First-principles data

Crystal, System, Method, Remark, Band position (harmonic approximation) [1/cm]
"hydroxylated α-cristobalite SiO2(101) (single silanols, 4.9 OH/nm²)", "band of the bend of OH bonded to Si (mixed with the Si-O stretch of OH bonded to Si; motion of the slab's own bonds; the higher in wavenumber of 2 such; one mode per cell) at the reacting site before the step Ga-O-H* + HfCl4 → Ga-O-HfCl3* + HCl (earlier: GaMe3 binds at O-H and loses Me as CH4, then H2O replaces the grafted group's Me with OH, releasing CH4 (twice)), 1.6 nm² surface cell", DFT-PBEsol, such values missed their lab check in r2SCAN+rVV10; another conformer than in r2SCAN+rVV10, 907